First-principles data

WC run on SrPtIn4 in Cmcm, (110) surface, 4.4 Å film finished: electronic density of states near the Fermi level (within about 0.2 eV) = 0.708 states/eV per atom
PBEsol run on Zn2HgSSe2 in Cm, #8, (010) face, 6.0 Å thick layer finished: E_vac − E_CBM = 4.11 eV
r²SCAN run on copper thiophosphate in P-43m, #215, neutral P-on-Cu antisite defect (P(Cu)), 32-atom host supercell finished: mean outward relaxation of the nearest neighbours around the defect = -0.115 Å, largest displacement of a host atom = 1.027 Å
HSE06 run on Ti2Si3 in Fmmm, #69, neutral Si vacancy (V(Si)) (site 1 of 2), 30-atom host supercell finished: electronic density of states near the Fermi level (within about 0.4 eV) = 0.385 states/eV per atom
r²SCAN run on PtCoLa2Ge4 in Amm2, #38, (110) face, 4.6 Å thick layer finished: electron work function = 3.63 eV
PBEsol+DMFT run on indium nitride in F-43m, #216, Ni on the In site (Ni(In)), x_Ni = 6.25% finished: long-time d-shell moment in the paramagnet (maximum over sites) = 2.574 μB, largest equal-time local magnetic moment of any d shell = 2.645 μB
mTASK run on Te2As2Se in R-3m, sheet, 2 layers finished: valence band maximum below the vacuum level = 4.54 eV
PBEsol run on LaAuIn in Pnma finished: electronic density of states near the Fermi level (within about 0.4 eV) = 0.733 states/eV per atom, modulus of rigidity (Hill average) = 24.33 GPa, VRH-averaged elastic modulus E = 66.30 GPa, ν_H = 0.362, aggregate compressional wave velocity V_P = 3.340 km s⁻¹, S-wave velocity of the polycrystalline material = 1.552 km s⁻¹
r²SCAN run on TaNb15 in Cmmm, neutral Nb vacancy (site 4 of 7), 32-atom cell finished: electronic density of states near the Fermi level (within about 0.4 eV) = 1.317 states/eV per atom
r²SCAN run on Cu3AsS2Se2 in Fmm2, #42, Sb on the As site (Sb(As)), 1-in-4 replacement finished: substitution energy E_sub = -0.21 eV
PBEsol run on MnTlAsI6 in P312, #149, (11-20) face, 3.7 Å thick layer finished: E_vac − E_CBM = 4.29 eV
LDA run on cation-ordered orthorhombic zinc titanium nitride, (010) face, 16.2 Å thick layer finished: computed band gap = 1.84 eV
r2SCAN+rVV10 run on delafossite CuAlO2 in R-3m, Pd substituting for Cu, 1 in 16 (remark: doubtful: it includes the strain energy of another functional's geometry) finished: substitution energy E_sub = 0.69 eV
optPBE-vdW run on hcp iron in P63/mmc, #194, Ir at a substitutional site (Ir(Fe)), 1-in-36 replacement (remark: doubtful: the cells may be in different spin or electronic states, so their differences needn't come from the stated change) finished: total magnetization of the cell = 0.021 μB
PBEsol run on Ag4PdMg5, (101)-oriented film, roughly 13 Å in thickness, corresponding to a {510} face of the cubic parent finished: electron work function = 3.79 eV
r²SCAN run on double perovskite OsCoSr2O6 in I4/m, #87, neutral Co vacancy (V(Co)), 40-atom host supercell finished: electronic density of states near the Fermi level (within about 0.4 eV) = 0.436 states/eV per atom, maximum local spin moment = 2.884 μB
PBEsol run on rocksalt zirconium nitride in Fm-3m, #225, Sb on the Zr site (Sb(Zr)), 1-in-16 replacement finished: substitution energy E_sub = 6.81 eV
HSE06 run on V5Se2S2 in C2/m, #12, (001) face, 19.3 Å thick layer finished: computed band gap = 0.00 eV
LDA run on MgBaS2, (001)-oriented film, ≈9-Å-thick layer with the outermost Ba substituted by Sr, indices in the ordered crystal's lattice basis finished: E_vac − E_CBM = 2.64 eV
HSE06 run on InTi3S6 in R-3, #148 finished: electronic density of states near the Fermi level (within about 0.2 eV) = 0.335 states/eV per atom
r²SCAN run on Al5Zn2Ba in Immm, #71, (100) face, 10.6 Å thick layer finished: γ_surf = 0.69 J/m²
PBEsol run on Ag6ZnGa in P4/mmm, neutral H interstitial, 32-atom cell, from the pure elements finished: formation energy E_f = 0.66 eV
HSE06 run on Cu9Ni3Y in P-1, #2, Pt on the Cu site (Pt(Cu)) (next to 10 Cu, 3 Ni and 1 Y), 1-in-18 replacement finished: electronic density of states near the Fermi level (within about 0.4 eV) = 0.326 states/eV per atom
PET-OMAD-S (machine-learned potential) run on AgCu4Pt in C2/m, #12 finished: compression modulus = 159 GPa
MS0 run on Mg3SSe2 in Cc, #9, Te on the S site (Te(S)), 1-in-6 replacement (remark: doubtful: it includes the strain energy of another functional's geometry) finished: substitution energy E_sub = 1.50 eV
HSE06 run on Zn2Pd3Pt2, (100)-oriented film, ≈13-Å-thick layer with the outermost Pd substituted by Cu, indices in the ordered crystal's lattice basis finished: electronic density of states near the Fermi level (within about 0.2 eV) = 0.288 states/eV per atom
HSE12 run on AlIn3N3P in P3m1, #156, (11-20) face, 5.3 Å thick layer (remark: doubtful: this k-mesh is coarse for a metal) finished: E_vac − E_CBM = 4.07 eV
HSE06 run on Ga4NP2As in Pm, #6, C on the N site (C(N)), 1-in-4 replacement finished: computed energy gap between occupied and unoccupied states = 0.000 eV
r2SCAN+D3(BJ) run on AuPt2Ba6 in P-31m, #162, neutral Pt vacancy (V(Pt)), relative to the pure elements, supercell of 27 atoms (remark: doubtful) finished: formation energy E_f = 1.99 eV
mBEEF run on AgCa2TeO6 in P1, #1, neutral Ag self-interstitial (Ag(i)), relative to the pure elements, supercell of 30 atoms (remark: doubtful: it includes the strain energy of another functional's geometry) finished: formation energy E_f = 1.12 eV
r2SCAN+SOC run on Ba3CaMg in Cmcm finished: electronic density of states near the Fermi level (within about 0.2 eV) = 1.438 states/eV per atom
MACE-MPA-0+D3(BJ) (machine-learned potential) run on IrCs3O4 in I4/mmm, #139, Ru on the Ir site (Ru(Ir)), 1-in-4 replacement finished: substitution energy E_sub = -0.14 eV